Computed values

When Y3Mn2C6 (space group P63/m) is calculated with r²SCAN, the normalized volume derivative of the magnetic moment, (V/M)(dM/dV) is 1.85 and the bulk modulus is 140 GPa.
When BaSr7Cu3Co5O24 (space group Cm) is calculated with r²SCAN+U, the normalized volume derivative of the magnetic moment, (V/M)(dM/dV) is 1.85 and the bulk modulus is 122 GPa.